## CuMg4Zn4Be6AlTe16 [I-4], Li on Be's site
the study of a defect (r2SCAN, against HSE06's band edges, with one trapped carrier's self-interaction removed) results
defect formation energy for a midgap Fermi level, minimized over the allowed atomic chemical potentials: -0.05 eV

## MgAl2Te2S2 [R-3m], Li on Mg's site
the study of a defect (r2SCAN+rVV10, against HSE06's band edges, with one trapped carrier's self-interaction removed) results
defect formation energy for a midgap Fermi level, minimized over the allowed atomic chemical potentials: 1.08 eV

## ZrCa$_{6}$O$_{8}$ [Fm$\bar{3}$m], Cu interstitial
the study of a defect (r2SCAN, against HSE06's band edges) results
defect formation energy for a midgap Fermi level, minimized over the allowed atomic chemical potentials: 1.30 eV
copper interstitial defect formation energy relative to the pure element, with the Fermi level at midgap: 1.30 eV

## Ba3Co(CN)3 [P63/m], interstitial H
the study of a defect (r2SCAN, against HSE06's band edges) results
defect formation energy for a midgap Fermi level, minimized over the allowed atomic chemical potentials: 0.51 eV